DFT results

When Rb2AuF4 (P4/mmm) is calculated with r2SCAN, the calculated least direct gap is 1.44 eV and the calculated band gap with spin-orbit coupling is 1.35 eV.

We ran r2SCAN on Hf4SiN3 (P63/mmc) and found that its nearest neighbours (Hf–N) is 2.23 Å and its nearest neighbours (Hf–Si) is 2.75 Å.

When Mg2Pd4SnBi (R-3m) is calculated with r2SCAN, the shear modulus is 29.4 GPa, the Young's modulus is 80.8 GPa, the Poisson ratio is 0.38, the density is 9.48 g/cm³, the hydrostatic bulk modulus is 108 GPa and the universal anisotropy index is 2.0.

We ran r2SCAN on La₂Cu₄AlSn₃ (#115) and found that its electrons per atom (filled shells, La 5d) is 2.3, its band centre from the Fermi level (filled shells, La 5d) is -2.20 eV, its electrons per atom (filled shells, La 4f) is 0.2, its band centre from the Fermi level (filled shells, La 4f) is -1.66 eV, its electrons per atom (filled shells, Cu 3d) is 9.7 and its band centre from the Fermi level (filled shells, Cu 3d) is -3.32 eV.